triclinic C34H42Si4 (space group No. 2) / r2SCAN+rVV10 / C–H nearest-neighbor distance 1.08 angstrom / first-neighbor distance r(C–C) 1.22 angstrom / Si–C nearest-neighbor distance 1.83 angstrom
sulvanite-type Cu3NbTe4 / r2SCAN+rVV10 / electric field gradient V_zz at Cu -1.96 ×10²¹ V/m² / asymmetry parameter η of the Cu EFG tensor 0.00 / size of the Cu NMR quadrupolar coupling C_Q 10.4 MHz / highest Cu NQR frequency 5.22 MHz / electric field gradient V_zz at Nb 0.00 ×10²¹ V/m² / electric field gradient V_zz at Te -11.7 ×10²¹ V/m²
orthorhombic YPdPtAg (space group No. 47) / r2SCAN / mean imaginary part of the interband dielectric function from 800 to 2500 nm 31
hexagonal Sc10Ga3Sb3 (space group No. 189) / r2SCAN / net spin moment 0.0 μ_B/atom
Ce4MoO10 (space group R-3m) / r2SCAN+U / calculated lowest direct bandgap 1.04 eV
tetragonal ScPd2In4 (space group No. 123) / r2SCAN / electric field gradient V_zz at Sc 0.46 ×10²¹ V/m² / asymmetry parameter η of the Sc EFG tensor 0.00 / size of the Sc NMR quadrupolar coupling C_Q 2.45 MHz / highest Sc NQR frequency 0.526 MHz / electric field gradient V_zz at In 11.8 ×10²¹ V/m² / asymmetry parameter η of the In EFG tensor 0.45
tetragonal ZrPdAs2 (space group No. 129) / r2SCAN / avg. Bader charge (Zr) 1.70 e / avg. Bader charge (Pd) -0.29 e / avg. Bader charge (As) -0.70 e
orthorhombic Sc6MgRu5 (space group No. 71) / r2SCAN / L* value 73 / CIELAB a* 1 / b* 3 / C*_ab 4
Pd2Ag4Au3 (space group C2/m) / r2SCAN / atomic volume 17 Å³/atom
rhombohedral LiSmS2 (space group No. 166) / r2SCAN (remark: 4f levels left out) / E_above_hull 0.0 meV per atom / mass density 4.28 g/cc
orthorhombic TiCuP (space group No. 62) / r2SCAN / C44 76.1 GPa / C55 80.0 GPa / C66 117 GPa
monoclinic TiNi2Pd6 (space group No. 12) / r2SCAN / size of the Ni NMR quadrupolar coupling C_Q 7.19 MHz / highest Ni NQR frequency 3.60 MHz
monoclinic Hf2ZrNiPd3As4 (space group No. 6) / r2SCAN / electric field gradient V_zz at Zr -2.60 ×10²¹ V/m² / asymmetry parameter η of the Zr EFG tensor 0.22 / size of the Zr NMR quadrupolar coupling C_Q 11.1 MHz / highest Zr NQR frequency 3.29 MHz / electric field gradient V_zz at Ni -1.21 ×10²¹ V/m² / asymmetry parameter η of the Ni EFG tensor 0.46
tetragonal RaHgBr4 (space group No. 141) / r2SCAN+rVV10 / avg. Bader charge (Ra) 1.62 e / avg. Bader charge (Hg) 0.74 e / avg. Bader charge (Br) -0.59 e
hexagonal Y3Mg3PdPt2 (space group No. 189) / r2SCAN / heat of formation -0.9 eV/atom
hexagonal Zr3Ti2Au3 (space group No. 193) / r2SCAN (remark: metallic, and in good metals electrons carry most of the heat) / K/μ 2.84 / speed of longitudinal sound waves 4.43 km/s / S-wave velocity V_S 2.17 km/s / mean sound speed 2.44 km/s / Debye temp. 271 K / κ_ph,min 0.68 W m⁻¹ K⁻¹
triclinic Sr3Ge2B6O16 (space group No. 2) / r2SCAN / shear elastic modulus 51.0 GPa / Young's modulus (Y) 129 GPa / Poisson ratio 0.27 / mass density 4.10 g/cc / bulk modulus 89.3 GPa / universal anisotropic index 0.84
orthorhombic Rb2AgSrCl5 (space group No. 36) / r2SCAN+rVV10 shifted to the HSE06 gap / direct absorption onset at α = 1 μm⁻¹ 4.69 eV / calculated onset–gap separation (E_onset − E_gap) 0.09 eV / direct absorption onset at α = 10 μm⁻¹ 6.84 eV / absorption coefficient at 589 nm from direct transitions 0.00 per μm / ideal solar conversion efficiency of a 0.5 micron thick PV cell without phonon-assisted absorption 0.0 %
Sr2CaS3 (space group P-3m1) / r2SCAN+rVV10 / heat of formation -2.5 eV/atom
Sc2PaIO8 (space group Cmmm) / r2SCAN / I–O nearest-neighbor distance 2.07 angstrom / Pa–O nearest-neighbor distance 2.10 angstrom / Sc–O nearest-neighbor distance 2.11 angstrom
LaPt2Al9 (space group I41/amd) / r2SCAN / electric field gradient V_zz at La -1.37 ×10²¹ V/m² / asymmetry parameter η of the La EFG tensor 0.00 / size of the La NMR quadrupolar coupling C_Q 6.84 MHz / highest La NQR frequency 1.46 MHz
stannite-type CCoTS / r2SCAN / K_0 78 GPa
monoclinic TlMnFe2Br8 (space group No. 8) / r2SCAN+U+rVV10 / E_above_hull 71 meV per atom / mass density 4.50 g/cc / formation energy E_f calculated with spin–orbit coupling (SOC) -0.826 eV/atom
tetragonal NbPt6In (space group No. 123) / r2SCAN / number of electrons in occupied 4d states per Nb atom 4.0 / band center ε_4d − E_F of occupied Nb states -4.23 eV / number of electrons in occupied 5d states per Pt atom 9.0 / band center ε_5d − E_F of occupied Pt states -3.80 eV / number of electrons in occupied 5s states per In atom 1.2 / band center ε_5s − E_F of occupied In states -6.77 eV
RuPtAl2 (space group P4/mmm) / r2SCAN / size of the Al NMR quadrupolar coupling C_Q 3.51 MHz / highest Al NQR frequency 0.981 MHz
rhombohedral Cs3Np3SnS8 (space group No. 166), 119Sn Mössbauer parameters / r2SCAN+rVV10 / isomer shift (IS) at the Sn site relative to CaSnO3 or SnO2 2.55 mm/s / quadrupole splitting (QS) at the Sn site 0.02 mm/s
hexagonal Mg4Ir2GaSi (space group No. 187) / r2SCAN / unscreened Drude ħω_p 5.21 eV / unscreened plasma energy (minimum over polarisation directions) 2.21 eV / lowest bulk plasmon energy 16.11 eV / total solar absorptance of an opaque surface 47 % / luminous transmittance of a 10 nm thick film 31 % / spectral width of the indefinite-permittivity range 0.00 eV
orthorhombic TaPtCu (space group No. 44) / r2SCAN / atomic volume 15 Å³/atom
tetragonal Ti2NiIn (space group No. 123) / r2SCAN / net spin moment 0.0 μ_B/atom
AgC3N2H6S (space group P-1) / r2SCAN+rVV10 / C45 1.6 GPa / C46 -0.5 GPa / C56 2.4 GPa
rhombohedral YPd4Al3 (space group No. 166) / r2SCAN / ε_2^inter(0.5 eV) 116 / ε_2^inter(0.75 eV) 59 / ε_2^inter(1 eV) 30 / ε_2^inter(1.25 eV) 25 / ε_2^inter(1.5 eV) 15 / ε_2^inter(2 eV) 8.2
rhombohedral YAg3F6 (space group No. 167) / r2SCAN / calculated lowest direct bandgap 2.25 eV